{"compound": "zinc-blende GaAs", "space_group": "F-43m", "system": "P migration by the vacancy mechanism, path: the lowest for long-range travel, on As's site, paired with a vacancy of As, charge +1", "method": "HSE06 hybrid DFT", "remark": "a rival form or path lies close; the same calculation in r2SCAN missed its lab check", "minimum eigenvalue of ΔPij = Pij(saddle) − ⟨Pij(ground state)⟩, averaged over orientations, P being the elastic dipole tensor (positive for expansion) [eV]": -5.3, "ΔP2 (ΔP1 ≤ ΔP2 ≤ ΔP3), principal values of the saddle-point elastic dipole minus the orientation-averaged ground-state dipole, positive = expansive [eV]": 2.6, "ΔP_max, largest principal elastic dipole of the transition state after subtracting the orientation-averaged ground-state dipole (positive for dilatation of the crystal) [eV]": 15.5}
{"compound": "rutile germanium oxide", "system": "P diffusing interstitially, path: the lowest for long-range travel, charge +3", "method": "HSE06 hybrid DFT", "remark": "not checked against measurements", "minimum eigenvalue of ΔPij = Pij(saddle) − ⟨Pij(ground state)⟩, averaged over orientations, P being the elastic dipole tensor (positive for expansion) [eV]": -12.4, "ΔP2 (ΔP1 ≤ ΔP2 ≤ ΔP3), principal values of the saddle-point elastic dipole minus the orientation-averaged ground-state dipole, positive = expansive [eV]": 1.6, "ΔP_max, largest principal elastic dipole of the transition state after subtracting the orientation-averaged ground-state dipole (positive for dilatation of the crystal) [eV]": 9.9}
{"compound": "elemental silicon-I", "system": "vacancy-mediated C diffusion on the Si sublattice, path: the lowest for long-range travel, charge 0", "method": "DD-r2SCAN", "remark": "a change of spin could lower the barrier; a rival form or path lies close; the same calculation in r2SCAN missed its lab check", "minimum eigenvalue of ΔPij = Pij(saddle) − ⟨Pij(ground state)⟩, averaged over orientations, P being the elastic dipole tensor (positive for expansion) [eV]": -5.4, "ΔP2 (ΔP1 ≤ ΔP2 ≤ ΔP3), principal values of the saddle-point elastic dipole minus the orientation-averaged ground-state dipole, positive = expansive [eV]": -3.4, "ΔP_max, largest principal elastic dipole of the transition state after subtracting the orientation-averaged ground-state dipole (positive for dilatation of the crystal) [eV]": 14.2}
{"compound": "wurtzite aluminium nitride", "system": "vacancy-mediated Sc diffusion on the Al sublattice, path: the lowest for long-range travel within one plane, charge -3", "method": "HSE06 hybrid DFT", "remark": "a rival form or path lies close; not checked against measurements", "minimum eigenvalue of ΔPij = Pij(saddle) − ⟨Pij(ground state)⟩, averaged over orientations, P being the elastic dipole tensor (positive for expansion) [eV]": -14.8, "ΔP2 (ΔP1 ≤ ΔP2 ≤ ΔP3), principal values of the saddle-point elastic dipole minus the orientation-averaged ground-state dipole, positive = expansive [eV]": 0.6, "ΔP_max, largest principal elastic dipole of the transition state after subtracting the orientation-averaged ground-state dipole (positive for dilatation of the crystal) [eV]": 9.2}